Calculated properties

Within B3LYP-D4/C-PCM with no outer waters, aqueous [Zn(C2H3N3)(H2O)5]²⁺ (octahedral, singlet, ligand bound by 1 ring N, protonated at ring N; ligand, in any protonation state: 1,2,3-triazole) is found to have a bond distance from Zn to the endocyclic N atom of the ligand of 2.101 angstrom, a minimum Zn–O(H2O) bond distance of 2.136 angstrom and a length of the longest zinc–water bond of 2.157 angstrom.
an isolated pair of neutral Sb and Pb atoms (lowest electronic state found, classical scattering by the repulsive part of the potential, Sb striking Pb at rest, by laboratory energy) was studied in scalar-relativistic r2SCAN (remark: not checked against measurements), where its cross-section for nuclear stopping at an energy of 159 eV equals 443 eV Å², its cross-section for nuclear stopping at an energy of 476 eV equals 882 eV Å², its cross-section for nuclear stopping at an energy of 1588 eV equals 1720 eV Å² and its cross-section for nuclear stopping at an energy of 4763 eV equals 2880 eV Å².
Within DLPNO-CCSD(T)/CBS//B3LYP-D4 plus ωB97M-V/SMD solvation with no outer waters, the aqueous equilibrium [B(OH)4]⁻ + H3PO4 ⇌ [B(HPO4)(OH)2]⁻ + 2 H2O (ligand, in any protonation state: phosphate) (remark: not checked against measurements, and ωB97M-V/SMD's mean absolute error on binding constants is 8.1 log units) is found to have a logarithm of the equilibrium constant (log_10 K) at 25 °C of 13.1.
Within HSE06 on r2SCAN geometries, an O atom (bonded to 2 Ga and 2 Zn at 1.89 to 2.29 Å) in amorphous InGaZnO4 (defect-free, melt-quenched sample 5) (remark: such values missed their lab check; a learned potential made the glass) is found to have a ¹⁷O quadrupole coupling C_Q (eQV_zz/h) of -1.69 MHz.
Ni-decorated Σ3 (111)[1-10] STGB of BCC Mo (dopant on Mo site, 1.45 dopant atoms/nm²) was studied in r2SCAN + Landauer transport (remark: this method missed its lab check on pure metals' clean boundaries), where its ΔγGB (specific resistance change from the clean GB) equals -0.008 fΩ m², its specific resistance (resistance × area) equals 0.777 fΩ m², its mean electron reflection probability equals 48.5 % and its areal Landauer conductance equals 0.6240 ×10¹⁵ S/m².
The reaction O-H* + MoCl5 → O-MoCl4* + HCl at a full inhibitor layer of benzenethiol (bound by PhSH + OH* → C6H5S* + H2O; 2.7 per nm²) on amorphous Al2O3 surface bearing 7.2 OH groups per nm² (A = 1.11 nm², P = 10 Pa) was studied in transition-state theory on rev-vdW-DF2//r2SCAN+rVV10 (remark: not checked against measurements; from a constrained structure, not a true saddle; one patch of a glass that a learned potential made; the separated products may be too high; the slab has a lower form; with estimated vibrations), where its log10 of the net rate per site in s⁻¹ at 250 °C, ignoring competing reactions equals -5.3, its log10 of the net rate per site in s⁻¹ at 400 °C, ignoring competing reactions equals -4.7 and its log10 of the net rate per site in s⁻¹ at 550 °C, ignoring competing reactions equals -4.2.
Within HSE, MoRhP (Pnma) (structure optimized with r2SCAN, axes chosen so that c > a > b) is found to have a product of bulk resistivity and electron mean free path for current along a, with constant mean free path of 44.6 ×10⁻¹⁶ Ω m², a ρλ along the b axis at constant λ of 27.8 ×10⁻¹⁶ Ω m², a ρ₀λ product along c (constant mean free path approximation) of 76.7 ×10⁻¹⁶ Ω m² and a constant-mean-free-path ρλ (harmonic mean over the three principal axes) of 42.0 ×10⁻¹⁶ Ω m².
Within r2SCAN+rVV10 on r2SCAN geometries, an additional beryllium atom in the amorphous SiO2 matrix (averaged over cells with only the lowest-energy site of each counted) (remark: not checked against measurements; a learned potential made the glass) is found to have a transition level (0/2+) above Ev of 2.78 eV.
the conversion of MoF6* and H* into MoF5* and HF* over the silicon-terminated (10-11) facet of hexagonal MoSi2 was studied in r2SCAN+rVV10//rev-vdW-DF2 (remark: the same calculation in rev-vdW-DF2 missed its lab check; the surface itself rearranges; only an estimate, as no saddle converged), where its Ea relative to separately adsorbed reactants equals 2.02 eV.
Within HSE, Nb substituting for Ga (NbGa) in GaN is found to have a photoluminescence linewidth at 300 K for recombination of a valence-band hole with the defect in charge state +1 of 0.57 eV.
The reaction Hhfac → C5HF6O2* + H* (by C-H scission; Hhfac = hexafluoroacetylacetone (enol)) on bare Ru(0001) surface (1.01 nm² supercell) was studied in rev-vdW-DF2//r2SCAN+rVV10 (remark: not checked against measurements), where its reaction energy to the adsorbed products, relative to the separated reactants equals -2.16 eV.
Isopropoxodimethylaluminium adsorbed on amorphous Si3N4 with 4.3 NH2 and 4.3 NH per nm² (1.16 nm² cell) was studied in optB88-vdW//r2SCAN+rVV10 (remark: not checked against measurements; one patch of a glass that a learned potential made; the slab has a lower form), where its ΔE_ads for the molecularly adsorbed state (negative = stable) equals -1.99 eV.
the elementary step SiH2OC(CH3)(CHC(CH3)(O))(ads) → acac(ads) + SiH2(ads) on the Ni(111) surface (acac: acetylacetonate) was studied in harmonic transition-state theory on r2SCAN+rVV10//rev-vdW-DF2 (remark: the same calculation in rev-vdW-DF2 missed its lab check on barriers; the saddle has no imaginary mode on a rigid slab), where its log10(kf/s⁻¹) at 200 °C equals 7.9, its log10(kf/s⁻¹) at 300 °C equals 8.8, its log10(kf/s⁻¹) at 400 °C equals 9.4 and its log10 of the backward rate constant in site⁻¹ s⁻¹ at 300 °C and unit coverages equals 9.9.
Within one-shot HSE06 on r2SCAN+rVV10 orbitals and geometries, an unsupported 11-cation-layer slab model of the rutile (P42/mnm) SnO2 (001) surface (before adsorption) (remark: not checked against measurements) is found to have an E_surf (mean of both faces) of 2.06 J m⁻² and an energy difference ΔE relative to the bulk tetragonal rutile (P42/mnm) phase of 526.6 meV per cation.
[Cu(C4H13N3)(H2O)]⁺(aq) (roughly tetrahedral, singlet, ligand bound by 3 amine N; ligand, in any protonation state: diethylenetriamine) was studied in B3LYP-D4/C-PCM with no outer waters, where its shortest bond length from Cu to the ligand's amine N equals 2.046 Å, its longest bond length from Cu to the ligand's amine N equals 2.293 Å and its Cu–O distance to the aqua ligand equals 2.253 angstrom.
An O atom (bonded to 1 In and 3 Zn; 3.73 Å from the defect) at interstitial H (charge +1; as a hydroxyl; nearest metals In at 2.5 Å, Zn at 2.5 Å, Zn at 2.5 Å, Zn at 2.7 Å and In at 2.8 Å) in a-InGaZnO (In:Ga:Zn = 1:1:4) was studied in LAK on r2SCAN geometries (remark: such values missed their lab check; a learned potential made the glass; includes a lasting rearrangement of the glass), where its ¹⁷O quadrupole coupling C_Q (eQV_zz/h) equals 2.71 MHz.
As substituting for O (AsO) in monoclinic ZrO2 (P21/c) (charge 0, spin 1/2, on the O site with 3 Zr at a mean 2.09 Å, about C1 symmetry, nucleus: Zr with 6 O at 2.07 to 2.29 Å and 1 As at 2.53 Å, 2.53 Å from the atom with the most spin) was studied in HSE (remark: this charge is never the stable one; the isotropic part lacks core polarization), where its ⁹¹Zr anisotropic hyperfine coupling constant b (A∥ = a + 2b) equals -8.61 MHz.
the aqueous cleavage of the Si-Si bond of Si(SiH3)F2-SiH3 (a cluster model of silicon) by NH3 (3 further explicit waters, etchant at 1 mol/L, associative path) was studied in PBE0-D3(BJ)/SMD//B3LYP-D4 (remark: this method missed its lab check; the change with temperature is unreliable), where its log10(k_Eyring/s⁻¹) per bond at 80 °C with 1 mol/L etchant equals -3.0.
Within harmonic transition-state theory on optB88-vdW//rev-vdW-DF2, the reaction PF3* → PF2* + F* on Si-terminated MnP-type RhSi(011) (axes b < a < c) (remark: the same calculation in rev-vdW-DF2 missed its lab check on barriers) is found to have a log10(kf/s⁻¹) at 200 °C of 7.3, a log10(kf/s⁻¹) at 300 °C of 8.1, a log10(kf/s⁻¹) at 400 °C of 8.8, a log10 of the backward rate constant in site⁻¹ s⁻¹ at 300 °C and unit coverages of 0.4 and a log10 of the reactive sticking probability at 300 °C of 0.0.
the Ge + As system (two neutral atoms in free space) (lowest-energy electronic solution found) was studied in scalar-relativistic r2SCAN, where its highest occupied orbital eigenvalue εH at 2 Å equals -6.17 eV.
Within r²SCAN, S trapped at a vacancy of Al in NiAl (Pm-3m) (S next to 8 Ni and 6 Al) is found to have a shortest sulfur-nickel distance of 2.45 angstrom, a shortest sulfur-aluminum distance of 2.92 angstrom and a distance from S to the nearest ideal Al lattice site (vacant) of 0.00 angstrom.
the gas-phase reaction CoMe(CO)4 → CoMe(CO)3 + CO was studied in PBE0-D3(BJ) (remark: this method missed its lab check; a ground state's spin is unsure), where its bond dissociation enthalpy at 298 K equals 125.7 kJ mol⁻¹ and its entropy of reaction at 298 K and 1 bar equals 175 J/(mol K).
IrSi (Pnma) (0.2 at.% excess Si) was studied in RPBE + transition-state theory with r2SCAN vibrations (remark: the same calculation in r2SCAN missed its lab check on diffusion in compounds; the perfect crystal would probably distort at 0 K; a lower path may exist; the crystal distorts easily, so it may depend on the cell; may not be converged with the cell's size), where its Ea of the formula-unit net-transport diffusivity (not tracer) at 300 °C, ∥ a equals 2.78 eV, its log10 of the mass-transport (not tracer) diffusion coefficient of whole formula units in cm²/s at 100 °C along the a axis equals -40.8, its log10 of the mass-transport (not tracer) diffusion coefficient of whole formula units in cm²/s at 300 °C along the a axis equals -27.6 and its log10 of the mass-transport (not tracer) diffusion coefficient of whole formula units in cm²/s at 400 °C along the a axis equals -24.0.
Within transition-state theory on r2SCAN+rVV10, one HCl molecule in H-containing amorphous SiOCN (11 at.% H, simulated as Si40O40N18C10H14) (at the bottleneck of one simulation cell, in a ring of 10 Si, 3 C, 2 N and 5 O atoms, centered 2.26 Å from the nearest atom of the unperturbed glass, shortest contact H–O 1.34 Å) (remark: not checked against measurements; the glass is a bond-switching model; for the intact gas, which may also react with the glass; uncertain by an order of magnitude or more; a real film may be far more permeable) is found to have a log_10 of the 200 °C dilute-gas permeability through that cell, expressed in mol s⁻¹ m⁻¹ Pa⁻¹ of -27.9 and a log_10 of the 400 °C dilute-gas permeability through that cell, expressed in mol s⁻¹ m⁻¹ Pa⁻¹ of -24.2.